Calculated properties

rev-vdW-DF2 run on the reaction CH2CHCH* + O* → CHCHCH* + OH* on Ir(100) finished: C–H distance in the transition state, breaking bond = 1.34 Å, d(H–O) at the transition state for the incipient bond = 1.34 Å, modulus of the imaginary harmonic frequency of the transition structure on a rigid slab = 1363 cm⁻¹, net charge on the adsorbate at the saddle point (Bader partitioning) = -0.85 e, zero-point energy contribution to the forward activation barrier = -0.11 eV